Task: estimate the optB88-vdW//rev-vdW-DF2 result for the reaction Ru(C2H5)Cp(CO)* → Ru(C2H5)(Cp)* + CO* on Ru(10-15) (remark: the same calculation in rev-vdW-DF2 missed its lab check; an adsorbate's ring lies on the surface, and has nearly left its metal).
Answer: activation barrier relative to the adsorbed reactant 0.08 eV

Q: What does rev-vdW-DF2 give for adsorbed CH3OH → adsorbed CH3O + adsorbed H on Rh(111) bearing 2.5 Me-amd ligands per nm² (1.57 nm² cell, Me-amd: N,N'-dimethylacetamidinate) (remark: this method missed its lab check on clean surfaces' barriers)?
A: The activation barrier relative to the adsorbed reactant is 0.75 eV and the reverse barrier height, E_b,rev, from products at infinite separation on the surface is 0.77 eV.